Task: estimate the HSE06 result for InGaTeS5 (P1) (remark: doubtful: it includes the strain energy of another functional's geometry).
Answer: ΔE_mix vs. P1 In2TeS5 and P1 Ga2TeS5 -0.113 meV/atom